Calculated properties

According to r2SCAN, Li3Mn3VS8 (R-3m, No. 166) has a manganese site moment of 3.68 μ_B and a vanadium site moment of 1.53 μ_B.
At the r2SCAN level, LaMg2InGe (I4mm) shows a lanthanum site moment of 0.12 μ_B.